Computed values

formula, system, theory, remark, "average H binding energy per atom relative to gas-phase ½ H2, negative when exothermic [eV]"
"H/CoSi2(110) with Co/Si termination, H present as an atomic layer", 9.9 H atoms/nm², rev-vdW-DF2, "this method missed its lab check on pure metals; metastable, as a structure with another adatom moved lies lower", -0.30